Calculated properties

Within r2SCAN+rVV10, the band of the torsion of OH bonded to Si (the lower in wavenumber of 2 such; one mode per cell) at the reacting site after the step O-H* + SiMe3(OEt) → O-SiMe2(OEt)* + CH4 on a-SiO₂ (4.1 OH/nm²) (1.5 nm² cell) (remark: such values missed their lab check in r2SCAN+rVV10; one small patch, and a learned potential made the glass; the product may have lower forms) is found to have a wave number (harmonic) of 754 1/cm and a vibrational wavenumber in the harmonic approximation with hydrogen exchanged for deuterium of 541 1/cm.